CrAt3 [R-3] by r2SCAN+rVV10 -> volume magnetization μ_0M 0.24 T
Ba8V7O22 [C2/m] by r2SCAN+U -> volume magnetization μ_0M 0.15 T
Ba6Ga2I3Br [#12] by r2SCAN+rVV10 -> volume magnetization μ_0M 0.004 T, degree of spin polarisation at the Fermi energy -22 %
Mn7FeO10Cl3 [#225] by r2SCAN+U -> volume magnetization μ_0M 0.78 T